YAl3N4 (Cm, No. 8), Ti_Y, an ordered alloy, with the pure elements as reservoirs by rev-vdW-DF2 with HSE06 band edges (remark: not checked against measurements) -> formation energy with Fermi level in mid gap -1.83 eV, most stable charge with Fermi level in mid gap 1 e
reaction iPr-amd* → CH3CH(CH3)NC(CH2)NCH(CH3)CH3* + H* on Si-terminated CoSi2(111), iPr-amd: N,N'-diisopropylacetamidinate by rev-vdW-DF2 (remark: not checked against measurements) -> reaction energy (each species adsorbed separately) 0.18 eV